| Crystal | Space group | Theory | Remark | Result |
|---|---|---|---|---|
| NbVRh4Sn2 | Cmmm | r²SCAN | not the ground state | average DOS within approximately ±0.4 eV of the Fermi level 0.474 states/eV per atom; electron spin polarization in an energy window around EF 22.13 %; ω_max(Γ) of the simulation cell 256.9 1/cm; largest on-site spin moment 1.964 μB; ΔE_mix vs. I4/mmm VRh₂Sn and I4/mmm NbRh₂Sn -21.93 meV atom⁻¹ |
| Ni₃CoNb₂Si₄ | C222, no. 21 | PBEsol | - | average DOS within approximately ±0.4 eV of the Fermi level 0.588 states/eV per atom; electron spin polarization in an energy window around EF -0.13 %; arithmetic mean of the Voigt and Reuss shear moduli 94.32 GPa; Young's modulus (Voigt–Reuss–Hill average) 246.3 GPa; ω_max(Γ) of the simulation cell 550.3 1/cm; largest on-site spin moment 0.459 μB |
| Rh10NiPt | I4/mmm | HSE06 | - | average DOS within approximately ±0.4 eV of the Fermi level 0.820 states/eV per atom; electron spin polarization in an energy window around EF -0.83 %; largest on-site spin moment 1.234 μB |
| Rh₂MoMg | Cmmm, no. 65 | r²SCAN | - | average DOS within approximately ±0.4 eV of the Fermi level 0.623 states/eV per atom; ω_max(Γ) of the simulation cell 335.3 1/cm |